At the DFT (LDA) level, ZnMg2S2Se (Cmc2_1) (remark: doubtful: it includes the strain energy of another functional's geometry) shows a formation energy per atom of -1.20 eV per atom.

At the DFT-HSE06 level, ordered Mg0.5Zn0.5Zr2 (P4/mmm) shows a calculated VBM–CBM gap of 0.00 eV.

At the PET-OMat-S (machine-learned potential) level, a neutral Vac(Co) center (site 2 of 3) in Co7RuSi8 (R3) (32-atom cell, from the pure elements) shows a ΔE_f of 1.51 eV.

According to DFT-HSE06, a neutral F interstitial in SrPtWO6 (P312) (27-atom cell) has a largest host-atom relaxation distance of 0.829 angstrom.